{"formula": "amorphous-phase InGaZnO4", "case": "O atom (bonded to 1 In, 1 Ga and 2 Zn; 3.04 Å from the defect) at an O vacancy (charge 0; the missing O was bonded to 1 In and 3 Zn; nearest metals Zn at 1.7 Å, Zn at 1.9 Å, In at 2.0 Å, Zn at 2.5 Å and Ga at 3.5 Å)", "xc": "DFT (r2SCAN)", "remark": "not checked against measurements; a learned potential made the glass; it may ionize in a larger cell; with the core hole its sign may differ", "initial-state contribution to the O 1s binding energy shift from the average over O atoms in the defect-free film [eV]": 0.00, "initial-state O 1s core-level shift (CLS) from the same atom's binding energy in the pristine structure [eV]": 0.13}